Simulation summary

compound, case, functional, remark, result
amorphous In-Zn mixed oxide with a molar In-to-Zn ratio of 5:1, "O atom (neighbours In at 2.10 Å (which has 5 O), In at 2.14 Å (5 O), In at 2.20 Å (5 O), In at 2.55 Å (7 O)), sample 3, generated by quenching, no defect introduced, smeared by 1 eV, energy axis anchored to the peak position measured for ZnO", LAK with a full core hole on r2SCAN geometries, such values missed their lab check; a learned potential made the glass, leading-edge position of the O K-edge XAS at σ_abs = 0.25 Mb 531.55 eV; normalized first moment of the O K-edge XAS spectrum over 528–548 eV 537.84 eV; energy position of peak 1 of 2 in the O K-edge X-ray absorption near-edge structure 533.1 eV; O K-edge photoabsorption peak location (no. 2 of 2) 537.7 eV
amorphous In-Zn mixed oxide with a molar In-to-Zn ratio of 2:1, "O atom (neighbours In at 2.10 Å (which has 4 O), In at 2.11 Å (5 O), In at 2.17 Å (5 O); 1.89 Å from the defect) at an O vacancy (charge +2; the missing O was bonded to 2 In and 1 Zn; nearest metals In at 2.4 Å, Zn at 2.6 Å, In at 2.8 Å, In at 3.0 Å and In at 3.1 Å), broadening of 1 eV, energy axis shifted so the ZnO peak matches experiment", LAK with a full core hole on r2SCAN geometries, such values missed their lab check; a learned potential made the glass, leading-edge position of the O K-edge XAS at σ_abs = 0.25 Mb 531.34 eV; normalized first moment of the O K-edge XAS spectrum over 528–548 eV 538.25 eV; energy position of peak 1 of 3 in the O K-edge X-ray absorption near-edge structure 533.2 eV; O K-edge photoabsorption peak location (no. 2 of 3) 537.1 eV; position of the 3rd of 3 oxygen K-edge X-ray absorption peaks 546.2 eV